Simulation summary

AgCu2Zn3 in P4/mmm, tetragonal, neutral copper vacancy (VCu), 24-atom supercell by HISS → density of states within about 0.4 eV of the Fermi level 0.207 states/eV per atom
Sc2SbSe in Pnma, orthorhombic, tin-for-antimony substitution (SnSb), 1/8 substitution by SG4 → density of states within about 0.4 eV of the Fermi level 0.498 states/eV per atom
TiPo in P63/mmc, Mn substituting for Ti, 1 in 18 by r2SCAN (remark: doubtful: the cell isn't fully relaxed) → density of states within about 0.4 eV of the Fermi level 0.776 states/eV per atom, spin polarisation near the Fermi level -6.69 %, net spin moment of the cell 6.391 μB, largest spin moment on one atom 4.448 μB
Ti2WMoSe8 in Imm2 by r2SCAN+D3(BJ) → density of states within about 0.4 eV of the Fermi level 0.272 states/eV per atom
Zr5Sb3P in P63/mcm, hexagonal by mBEEF → density of states within about 0.4 eV of the Fermi level 0.547 states/eV per atom
Co4NiSi10 in I4/mmm, tetragonal by PBEsol → density of states within about 0.4 eV of the Fermi level 0.296 states/eV per atom
Fe3Ge in Fm-3m, cubic, silver-for-iron substitution (AgFe) (next to 4 Fe and 4 Ge), 4.17% Ag-doped by MS1 → density of states within about 0.4 eV of the Fermi level 0.695 states/eV per atom, spin polarisation near the Fermi level -16.57 %, net spin moment of the cell 46.66 μB, largest spin moment on one atom 2.541 μB
La4Sb3Bi in I4/mmm, tetragonal by WC → density of states within about 0.4 eV of the Fermi level 0.208 states/eV per atom
C15 YbCo2, neutral cobalt on the ytterbium site (CoYb), 24-atom supercell by r2SCAN (remark: 4f moments left out) → density of states within about 0.4 eV of the Fermi level 0.893 states/eV per atom, spin polarisation near the Fermi level -71.62 %, net spin moment of the cell 24.56 μB, largest spin moment on one atom 1.913 μB
BaAu2GaSi in P4/nmm, neutral Si vacancy, 30-atom cell by vdW-DF-cx → density of states within about 0.4 eV of the Fermi level 0.439 states/eV per atom
Ta2WCo9 in P4/mmm, tetragonal by GAM → density of states within about 0.4 eV of the Fermi level 1.084 states/eV per atom
BaCuZnAl in R3m, rhombohedral by v2-sregTM → density of states within about 0.4 eV of the Fermi level 0.564 states/eV per atom
Hf2ZnC in P21/m, monoclinic by r2SCAN → density of states within about 0.4 eV of the Fermi level 0.385 states/eV per atom
TaW4S9Te in R3m by r2SCAN+rVV10 → density of states within about 0.4 eV of the Fermi level 0.155 states/eV per atom
LaPd4P2 in P42/mnm, tetragonal, neutral nitrogen at an interstitial site (N_{i}), 28-atom supercell by PBEsol → density of states within about 0.4 eV of the Fermi level 0.543 states/eV per atom
RuAl6Si2 in P31m, trigonal, neutral aluminum on the silicon site (AlSi), 27-atom supercell by LDA → density of states within about 0.4 eV of the Fermi level 0.323 states/eV per atom
ScCu4ZnAl2 in P4/mmm, tetragonal by HSE06 → density of states within about 0.4 eV of the Fermi level 0.293 states/eV per atom
Ba3Ta2TiO9 in P-3m1 by SG4 → density of states within about 0.4 eV of the Fermi level 0.232 states/eV per atom
Co2PdSi2 in P4/mbm, Ge substituting for Si, 1 in 12 by r2SCAN → density of states within about 0.4 eV of the Fermi level 0.517 states/eV per atom
Ru3Ni in P-6m2, hexagonal, gold-for-nickel substitution (AuNi), 1/9 substitution by HSE06 → density of states within about 0.4 eV of the Fermi level 0.663 states/eV per atom
TaNb2MoS8 in P-6m2, hexagonal, neutral sulfur vacancy (VS) (site 4 of 4), 48-atom supercell by r2SCAN+D3(BJ) (remark: doubtful) → density of states within about 0.4 eV of the Fermi level 0.297 states/eV per atom, spin polarisation near the Fermi level -33.55 %, net spin moment of the cell 6.586 μB
C15 YbFe2, nickel-for-iron substitution (NiFe), 1/16 substitution by PBEsol (remark: 4f moments left out) → density of states within about 0.4 eV of the Fermi level 1.049 states/eV per atom, spin polarisation near the Fermi level -31.69 %, net spin moment of the cell 24.53 μB, largest spin moment on one atom 1.736 μB
Cs2Lu2Bi2S in I4/mmm, tetragonal, neutral bismuth vacancy (VBi), 35-atom supercell by AM05 → density of states within about 0.4 eV of the Fermi level 0.197 states/eV per atom
Hf4BN3 in Pm-3m, cubic, neutral hafnium vacancy (VHf) (next to 6 N), 32-atom supercell by r2SCAN → density of states within about 0.4 eV of the Fermi level 0.203 states/eV per atom